Calculated properties

Ga$_2$O$_3$ in the amorphous state, O atom (bonded to 3 Ga; 3.67 Å from the defect) at an O vacancy (charge +2; the missing O was bonded to 3 Ga; nearest metals Ga at 1.9 Å, Ga at 1.9 Å, Ga at 2.0 Å, Ga at 3.1 Å and Ga at 3.2 Å); DFT-r2SCAN (remark: such values missed their lab check; a learned potential made the glass); quadrupole coupling C_Q of ¹⁷O: 5.94 MHz; field-gradient asymmetry η: 0.23
non-crystalline Ga-Zn oxide of metal composition Ga:Zn = 1:1, O atom (bonded to 1 Ga and 2 Zn at 1.82 to 1.93 Å), quenched structure 6, no defects; r2SCAN with semicore states (remark: such values missed their lab check; a learned potential made the glass); quadrupole coupling C_Q of ¹⁷O: 4.96 MHz
non-crystalline In-Ga oxide of metal composition In:Ga = 1:2, O atom (bonded to 1 In and 2 Ga; 1.94 Å from the defect) at interstitial H (charge -1; as a hydroxyl; nearest metals Ga at 2.3 Å, In at 2.5 Å, In at 2.5 Å, In at 2.8 Å and Ga at 3.1 Å); DFT-r2SCAN (remark: such values missed their lab check; a learned potential made the glass; metals trap two of the electrons, and in HSE06 such forms are almost never as stable as charge +1; includes a lasting rearrangement of the glass); quadrupole coupling C_Q of ¹⁷O: 4.48 MHz; field-gradient asymmetry η: 0.80
amorphous oxide with a metal composition of In:Ga:Zn = 1:3:6, O atom (bonded to 2 Ga and 1 Zn; 2.63 Å from the defect) at an O vacancy (charge 0; the missing O was bonded to 2 Ga and 1 Zn; nearest metals Ga at 1.5 Å, Ga at 1.6 Å, Zn at 2.4 Å, Ga at 3.3 Å and Zn at 3.5 Å); DFT-r2SCAN (remark: such values missed their lab check; a learned potential made the glass); quadrupole coupling C_Q of ¹⁷O: 5.37 MHz; field-gradient asymmetry η: 0.48
amorphous oxide with a metal composition of In:Ga:Zn = 3:2:1, O atom (bonded to 4 In; 3.36 Å from the defect) at interstitial H (charge +1; as a hydroxyl; nearest metals In at 2.5 Å, In at 2.5 Å, In at 2.6 Å, In at 3.1 Å and Ga at 3.3 Å); HSE06 on r2SCAN geometries (remark: such values missed their lab check; a learned potential made the glass); quadrupole coupling C_Q of ¹⁷O: 2.31 MHz
amorphous oxide with a metal composition of In:Ga:Zn = 2:3:1, O atom (bonded to 2 In and 1 Ga; 2.78 Å from the defect) at an O vacancy (charge 0; the missing O was bonded to 2 In, 1 Ga and 1 Zn; nearest metals In at 1.9 Å, Ga at 2.2 Å, Zn at 2.4 Å, In at 2.8 Å and Ga at 3.5 Å); DFT-r2SCAN (remark: such values missed their lab check; a learned potential made the glass); quadrupole coupling C_Q of ¹⁷O: 5.05 MHz; field-gradient asymmetry η: 0.75
non-crystalline Ga-Zn oxide of metal composition Ga:Zn = 2:1, O atom (bonded to 3 Ga; 3.05 Å from the defect) at an O vacancy holding two H (charge 0; as two H on metals; the missing O was bonded to 2 Ga and 1 Zn; nearest metals Ga at 2.0 Å, Zn at 2.0 Å, Ga at 2.3 Å, Ga at 3.2 Å and Ga at 3.2 Å); HSE06 on r2SCAN geometries (remark: such values missed their lab check; a learned potential made the glass; the sign means little, as η is near 1); quadrupole coupling C_Q of ¹⁷O: -4.84 MHz
amorphous oxide with a metal composition of In:Ga:Zn = 3:1:1, O atom (bonded to 3 In; 2.14 Å from the defect) at interstitial H (charge -1; as a hydroxyl; nearest metals Ga at 2.5 Å, In at 2.6 Å, In at 2.6 Å, Ga at 2.6 Å and In at 3.1 Å); DFT-r2SCAN (remark: such values missed their lab check; a learned potential made the glass; metals trap two of the electrons, and in HSE06 such forms are almost never as stable as charge +1); quadrupole coupling C_Q of ¹⁷O: 4.15 MHz; field-gradient asymmetry η: 0.88